Calculated properties

| formula | space group | case | theory | result | observed |
|---|---|---|---|---|---|
| tetragonal barium titanate | P4mm | -1% axial strain in the [001] direction | PBE | a-axis length 4.005 angstrom; cell length c 4.185 angstrom; ρ 5.769 g/cc; mean distance to the closest neighbouring atom 2.096 angstrom; minimum first-shell distance around O 1.820 angstrom; longest O–neighbour distance in the first coordination sphere 2.011 angstrom | unstrained BaTiO3 (perovskite, P4mm): density 6 g/cm³ (approximate); unstrained BaTiO3 (tetragonal perovskite (E2_1), P4mm): a = 4, c = 4.03 Å |
| anti-CdI2-type dititanium oxide | - | - | PBE | a-axis length 2.979 angstrom; cell length c 4.809 angstrom; ρ 5.019 g/cc; mean distance to the closest neighbouring atom 2.146 angstrom; minimum first-shell distance around O 2.146 angstrom; longest O–neighbour distance in the first coordination sphere 2.146 angstrom | a = 2.959, c = 4.845 Å (hexagonal), density 5 g/cm³ (hexagonal, X-ray density) |
| CuPt-ordered Ga2AsSb | R3m | -0.75% biaxial strain in the (0001) plane | r2SCAN | a-axis length 4.147 angstrom; cell length c 20.55 angstrom; ρ 5.471 g/cc; mean distance to the closest neighbouring atom 2.501 angstrom; minimum first-shell distance around Ga 2.452 angstrom; longest Ga–neighbour distance in the first coordination sphere 2.654 angstrom | - |
| tetragonal Sr₄Ni₇Sn₉ | P4̄m2 | - | PBE | a-axis length 4.514 angstrom; cell length c 21.64 angstrom | - |